Simulation summary

With r²SCAN+rVV10, we obtain for melt-quenched amorphous (GeO2)0.738(La2O3)0.026(TeO2)0.236 (remark: a learned potential made the glass) an ε_∞ of 3.33 and a relative permittivity ε_r (static) of 9.84.
Calculations on amorphous Hf50Ta50 oxide with r²SCAN+rVV10 (remark: a learned potential made the glass) yield an ε_∞ of 4.47 and a relative permittivity ε_r (static) of 19.9.
With r²SCAN+rVV10, we obtain for melt-quenched amorphous Hf0.59Si0.23Y0.18O1.296N0.409 (remark: a learned potential made the glass) an ε_∞ of 4.38 and a relative permittivity ε_r (static) of 17.4.
Calculations on amorphous Si89Sr11 oxide with r²SCAN+rVV10 (remark: a learned potential made the glass) yield an ε_∞ of 2.25 and a relative permittivity ε_r (static) of 4.81.
Calculations on melt-quenched amorphous (ZnO)0.722(Ga2O3)0.111(GeO2)0.167 with r²SCAN+rVV10 (remark: a learned potential made the glass) yield an ε_∞ of 3.78 and a relative permittivity ε_r (static) of 11.5.
Calculations on melt-quenched amorphous (GeO2)0.75(Ta2O5)0.25 with r²SCAN+rVV10 (remark: a learned potential made the glass) yield an ε_∞ of 3.32 and a relative permittivity ε_r (static) of 9.62.
Calculations on melt-quenched amorphous (SiO2)0.392(B2O3)0.182(Al2O3)0.169(GeO2)0.257 with r²SCAN+rVV10 (remark: a learned potential made the glass) yield an ε_∞ of 2.42 and a relative permittivity ε_r (static) of 5.26.
With r²SCAN+rVV10, we obtain for melt-quenched amorphous Si46C20N34 (at.%, ρ = 2.993 g/cm³) (remark: a learned potential made the glass) an ε_∞ of 5.58 and a relative permittivity ε_r (static) of 10.2.
With r²SCAN+rVV10, we obtain for melt-quenched amorphous (TiO2)0.675(Al2O3)0.205(Nb2O5)0.119 (remark: a learned potential made the glass) an ε_∞ of 4.61 and a relative permittivity ε_r (static) of 19.6.
Calculations on amorphous Ti84Zr16 oxide with r²SCAN+rVV10 (remark: a learned potential made the glass) yield an ε_∞ of 5.67 and a relative permittivity ε_r (static) of 33.6.
With r²SCAN+rVV10, we obtain for melt-quenched amorphous (Ga2O3)0.538(SiO2)0.462 (remark: a learned potential made the glass) an ε_∞ of 2.96 and a relative permittivity ε_r (static) of 8.43.
With r²SCAN+rVV10, we obtain for melt-quenched amorphous Ge11As19Se70 (remark: a learned potential made the glass) an ε_∞ of 7.04 and a relative permittivity ε_r (static) of 9.24.
Calculations on amorphous Sb27Ga17Ge6Te50 with r²SCAN+rVV10 (remark: a learned potential made the glass) yield an ε_∞ of 16.8 and a relative permittivity ε_r (static) of 33.6.
Calculations on melt-quenched amorphous Ge8Sb22S70 with r²SCAN+rVV10 (remark: a learned potential made the glass) yield an ε_∞ of 6.76 and a relative permittivity ε_r (static) of 15.1.
With r²SCAN+rVV10, we obtain for melt-quenched amorphous (HfO2)0.718(La2O3)0.105(TiO2)0.177 (remark: a learned potential made the glass) an ε_∞ of 4.45 and a relative permittivity ε_r (static) of 23.0.
Calculations on melt-quenched amorphous (Al2O3)0.418(SiO2)0.507(Y2O3)0.075 with r²SCAN+rVV10 (remark: a learned potential made the glass) yield an ε_∞ of 2.72 and a relative permittivity ε_r (static) of 7.63.